Computed values

Crystal	Method	Result
P-62m Pd2Si(11-21) on P42/mnm CoF2(101)	r²SCAN+rVV10	shortest distance across 1.79 Å; interface dipole 0.04 eV
CoSi2(110)/ZnAs2(100) junction	r²SCAN+rVV10	shortest distance across 2.28 Å; interface dipole 0.74 eV
P63/mmc Ti2GaN(0001) on C2/c LaNbO4(010)	r²SCAN+rVV10	shortest distance across 2.05 Å; interface dipole 1.39 eV
P63/mmc V2AlC(0001) on R-3c Ga2O3(0001)	r²SCAN+rVV10	shortest distance across 2.25 Å; interface dipole 1.41 eV
TiGe2(111)/Ca2Sn(100) junction	r²SCAN+rVV10	shortest distance across 2.67 Å; interface dipole 2.02 eV
MgGeP2(001)/ZnSnP2(100) junction	r²SCAN+rVV10	shortest distance across 2.32 Å
bcc W(110)/RbTmO2(0001) junction	r²SCAN+rVV10	shortest distance across 3.74 Å; interface dipole 3.47 eV
P-6m2 NbN(10-11) on Pnma Sb2Se3(100)	r²SCAN+rVV10	shortest distance across 2.39 Å; interface dipole -0.53 eV
Cmcm ZrSi2(010) on P63/mmc MoTe2(0001)	r²SCAN+rVV10	shortest distance across 2.88 Å; interface dipole -0.79 eV
Fm-3m Ir(100) on Fm-3m SnF3(100)	r²SCAN+rVV10	shortest distance across 2.15 Å; interface dipole -1.34 eV
Ta2Si(101)/InTaO4(010) junction	r²SCAN+rVV10	shortest distance across 2.04 Å; interface dipole 0.31 eV
tetragonal YSi2(001)/InGa3N4(010) [wurtzite (11-20)] junction	r²SCAN+rVV10	shortest distance across 1.75 Å; interface dipole 0.38 eV
AuSn4(010)/InGaSb2(100) [zincblende (110)] junction	r²SCAN+rVV10	shortest distance across 2.81 Å; interface dipole -0.11 eV
LaRh(010)/Cs2ZrCl6(110) junction	r²SCAN+rVV10	shortest distance across 2.49 Å; interface dipole -0.76 eV
Ru5Si3(010)/LaOCl(001) junction	r²SCAN+rVV10	shortest distance across 2.48 Å; interface dipole 0.68 eV
TiSi2(001) (Cmcm)/HgCdO2(11-1) junction	r²SCAN+rVV10	shortest distance across 1.64 Å; interface dipole -0.31 eV